First-principles data

Q: What does MACE-MPA-0 (machine-learned potential) give for fluorite-type NbH2?
A: The lowest q = 0 optical phonon frequency ν_opt (minus sign if imaginary) is 1095 cm-1.

Task: estimate the DFT (PBEsol) result for Y2InGaO6 in R3.
Answer: elastic tensor component C33 212.1 GPa, elastic tensor component C44 61.95 GPa and hole eff. mass (directional harmonic avg.) 1.820 m_0